Calculated properties

HSE06 predicts that monoclinic Hg2WO4 (mercurous tungstate) [C2/c] has a theoretical band-gap energy of 2.71 eV.